formula	symmetry	functional	mean atoms-in-molecules (AIM) basin volume for Cr [Å3]	mean atoms-in-molecules (AIM) basin volume for Ir [Å3]
CrIr	Cmmm	r²SCAN	9.1	17.8